Calculated properties

α-quartz SiO₂(0001) slab at a geminal hydroxyl coverage of 9.7 OH/nm², etch step (*O)2SiF2 + H2O(g) + H2O(g) → (*O)SiF2(OH) + *OH + H2O(g) (H2O breaking the Si-O back bond, with a second H2O as the proton's relay), simulation box with 1.44 nm² in-plane area
functional: r²SCAN+rVV10
zero-point correction to the activation barrier (from the adsorbed state): -0.03 eV
zero-point correction to the transition-state energy (relative to the separated reactants): 0.16 eV
zero-point correction to the co-adsorption energy of both molecules before reaction: 0.19 eV
zero-point correction to the reaction energy (from the separated reactants to the separated products): 0.10 eV

otherwise H-covered Si(001)-2×1, reaction Ge2H6(g) → GeH3* + GeH3* (dissociative adsorption; GeH3 goes to the Si atom and GeH3 to the P atom) at the two atoms of one dimer (bare Si and bare P), 2.36 nm² cell
functional: r²SCAN+rVV10
zero-point correction to the activation barrier (from the adsorbed state): -0.07 eV
zero-point correction to the transition-state energy (relative to the separated reactants): -0.04 eV
zero-point correction to the adsorption energy before reaction: 0.02 eV
zero-point correction to the reaction energy (from the separated reactants to the product): 0.03 eV

(2×1)-reconstructed Si(001) slab with the remaining surface sites capped by H atoms, reaction GeH3C4H9(g) → GeH2C4H9* + H* (dissociative adsorption) at the two atoms of one dimer (bare Si and bare Si), simulation box cross-sectional area: 2.36 nm2
functional: r²SCAN+rVV10
zero-point correction to the activation barrier (from the adsorbed state): -0.02 eV
zero-point correction to the transition-state energy (relative to the separated reactants): -0.03 eV
zero-point correction to the adsorption energy before reaction: -0.01 eV
zero-point correction to the reaction energy (from the separated reactants to the product): 0.02 eV

otherwise chlorine-covered silicon (001)-(2×1) surface, reaction H* + H* → H2(g) (recombinative desorption) at the two atoms of one dimer (Ge-H and Ge-H), slab model with a 2.36 nm² lateral cell
functional: r²SCAN+rVV10
zero-point correction to the activation barrier: -0.12 eV
zero-point correction to the reaction energy (to the separated products): -0.14 eV

Ir(111) with 1.0×10¹⁴ Cl/cm² on its terrace, etch step *Ir + *Cl → IrCl(g) (the Ir is an adatom, and takes Cl from the terrace), periodic surface cell, 1.02 nm² in area
functional: r²SCAN+rVV10
remark: the saddle may be that of another motion
zero-point correction to the activation barrier: -0.01 eV

β-Si₃N₄(0001) surface with 6.0 NH₂/nm² and 6.0 NH/nm², reaction N-HfCl2(NH2)* + NH3 → N-HfCl(NH2)2* + HCl (co-reactant's ligand exchange; following N-H* + HfCl4 → N-HfCl3* + HCl and then N-HfCl3* + NH3 → N-HfCl2(NH2)* + HCl; the grafted Hf is bonded to one N and three NH2 of the surface), slab model with a 1.50 nm² lateral cell
functional: r²SCAN+rVV10
zero-point correction to the activation barrier (from an intermediate): -0.13 eV
zero-point correction to the transition-state energy (relative to the separated reactants): -0.01 eV
zero-point correction to the adsorption energy before reaction: 0.07 eV
zero-point correction to the reaction energy (from the separated reactants to the separated products): -0.09 eV

H-covered Si(001)-2×1, with one C atom in the nearest like top site that isn't bonded to the site, reaction H* + H* → H2(g) (recombinative desorption) at the two atoms of one dimer (Si-H and Si-H), 2.36 nm² cell
functional: r²SCAN+rVV10
zero-point correction to the activation barrier: -0.09 eV
zero-point correction to the reaction energy (to the separated products): -0.16 eV

Ru(0001) with 1.0×10¹⁴ O/cm² on its terrace, etch step *RuO2 + *O → RuO3(g) (the Ru is an adatom, and takes O from the terrace), periodic surface cell, 1.01 nm² in area
functional: r²SCAN+rVV10
zero-point correction to the activation barrier: -0.03 eV
zero-point correction to the reaction energy (to the separated products): -0.05 eV

bare α-Al2O3(0001), etch step (*Cl)2(*O)3AlCl → the surface without it + AlCl3(g) (AlCl3 leaving; once the site has reacted with 3 HCl), 1.37 nm² cell
functional: r²SCAN+rVV10
remark: the saddle covers only part of the step
zero-point correction to the activation barrier: -0.01 eV

pristine amorphous InGaZnO₄, etch step CF4(g) → CF3 (on 1 O) + F (on 1 Ga and 1 Zn) (CF4 breaking its C-F bond), simulation box with 1.16 nm² in-plane area
functional: r²SCAN+rVV10
remark: one patch of a glass that a learned potential made
zero-point correction to the activation barrier (from the adsorbed state): -0.05 eV
zero-point correction to the transition-state energy (relative to the separated reactants): -0.03 eV
zero-point correction to the adsorption energy before reaction: 0.02 eV
zero-point correction to the reaction energy (from the separated reactants to the product): 0.02 eV

H-covered diamond(001)-2×1, reaction H(g) + H* → H2(g) (abstraction by a radical) at a surface C atom, slab model with a 1.01 nm² lateral cell
functional: r²SCAN+rVV10
zero-point correction to the activation barrier (from the adsorbed state): -0.06 eV
zero-point correction to the transition-state energy (relative to the separated reactants): -0.05 eV
zero-point correction to the adsorption energy before reaction: 0.01 eV
zero-point correction to the reaction energy (from the separated reactants to the separated products): -0.07 eV

bare HfO₂(1̄11) in the monoclinic phase, reaction ZrCl4 → ZrCl3* + Cl* (dissociative adsorption), slab model with a 1.31 nm² lateral cell
functional: r²SCAN+rVV10
zero-point correction to the activation barrier (from the adsorbed state): -0.01 eV
zero-point correction to the transition-state energy (relative to the separated reactants): 0.04 eV
zero-point correction to the adsorption energy before reaction: 0.04 eV
zero-point correction to the reaction energy (from the separated reactants to the product): 0.04 eV